6-layer stack of MoS2 in AbA BcB AbA BcB CaC BcB stacking, registry given bottom first, anions in caps / HSE06 on r2SCAN+rVV10 geometries (remark: not checked against measurements) / share of the VBM partial charge density in layer 6 from the bottom: 7 % / CBM at K vs. vacuum (top surface): -4.271 eV / layer-resolved CBM weight (layer 1, numbered bottom to top): 0.00 % / layer-resolved CBM weight (layer 2, numbered bottom to top): 0.00 % / layer-resolved CBM weight (layer 3, numbered bottom to top): 100 % / layer-resolved CBM weight (layer 4, numbered bottom to top): 0.00 %